First-principles data

[DFT (PBEsol)] Ni₃Ge (space group P6₃/mmc, hexagonal): density of states N(E) averaged over approximately EF ± 0.4 eV = 0.855 states/eV per atom
[HSE06 hybrid DFT] Ba₃MgFe₂O₉ (space group P3̄m1, trigonal): calculated max. energy gap near EF = 1.092 eV, calculated energy gap between occupied and unoccupied states = 1.092 eV, max. atomic spin moment ms = 2.813 μ_B
[rev-vdW-DF2] Hf₂ZrSSe₃Te₂ (space group Cm, monoclinic): cell volume per atom = 26.4 Å³ per atom
[DFT (PBEsol)] (112̄0)-oriented NbTi₂C₃ surface (space group P3̄m1, trigonal), 9.2 Å thick film: E_surf = 3.84 J m⁻²
[MACE-MPA-0 (machine-learned potential)] Co2CuSn4 (space group C2/m): cell volume per atom = 18.9 Å³ per atom
[DFT (PBEsol)] MnFeGe (space group Pmmn), (010) surface, 3.8 Å film: workfunction = 4.59 eV
[PET-OMat-S (machine-learned potential)] Ir₄CoRu₄ (space group Imm2, orthorhombic): ΔHf = 0.02 eV/atom
[DFT (PBEsol)] (101)-oriented rutile tin dioxide surface, 5.3 Å thick film: E_vac − E_VBM = 7.37 eV [lab value: SnO2 (P42/mnm): ionisation energy = 7.9 eV]
[optB88-vdW] alpha-titanium aluminum carbide 312: density of states N(E) averaged over approximately EF ± 0.4 eV = 0.330 states/eV per atom
[r2SCAN meta-GGA] güggenite (MgCu₂O₃), tantalum substituting for magnesium, 1-in-8 replacement: ΔE_sub = -0.86 eV
[r2SCAN meta-GGA] KRhF₆, thin film exposing the (112̄0) face, approximately 8 Å thick: E_vac − E_VBM = 8.21 eV
[r2SCAN+SOC] TiMo₃Al₁₂ (space group Cm, monoclinic), niobium substituting for molybdenum (site 1 of 3), 1-in-6 replacement (remark: doubtful: it includes the strain energy of another functional's geometry): ΔE_sub = -0.15 eV
[r2SCAN+rVV10] ZrTeHI, 2D slab (remark: doubtful): electron affinity χ = 2.76 eV
[DFT (PBEsol)] Ti2TaNi2Al5 (space group P4/mbm), neutral Al-on-Ti antisite, 40-atom cell, from the pure elements: E_form = 0.50 eV
[r2SCAN+D3(BJ)] 3R delafossite YCuO₂, titanium substituting for yttrium, 1-in-7 replacement (remark: doubtful: the run may have ended in a false, metastable or unconverged electronic or spin state): ΔE_sub = 2.64 eV
[r2SCAN meta-GGA] Ag₂In₂STeSe₂ (space group C2, monoclinic): CBM effective mass = 0.08 m_e
[DD-RSH-CAM] Cs₂GeSe₃ (space group C2/m, monoclinic): calculated max. energy gap near EF = 3.835 eV, calculated energy gap between occupied and unoccupied states = 3.835 eV
[vdW-DF2] Mg₃Pb₄Se₇ (space group C2/m, monoclinic): calculated energy gap = 1.05 eV
[HSEsol] PbCl₂F (space group I4/mmm, tetragonal): hole effective mass mh* harmonically averaged over directions = 0.478 m_e
[DFT (PBEsol)] (101̄1)-oriented SrSn₂Ge₂ surface (space group P3̄m1, trigonal), 10.6 Å thick film: E_surf = 0.50 J m⁻²
[HSE06 hybrid DFT] In₂Ga₂PAs₃ (space group Amm2, orthorhombic), lead substituting for indium, 1-in-8 replacement: calculated max. energy gap near EF = 0.381 eV, calculated energy gap between occupied and unoccupied states = 0.000 eV
[r2SCAN meta-GGA] Ba₂Pd₄SnSb₃ (space group P4̄m2, tetragonal), neutral antimony vacancy defect (4-fold site), simulation box of 30 atoms: average outward displacement of the defect's nearest neighbors = 0.137 Å, max. displacement of host atoms = 0.143 Å
[SCAN+rVV10] YPt₄GaAl₂ (space group R3̄m, rhombohedral): density of states N(E) averaged over approximately EF ± 0.4 eV = 0.220 states/eV per atom
[PET-OMat-S (machine-learned potential)] D019 Fe3Ge (space group P63/mmc): ΔHf = -0.10 eV/atom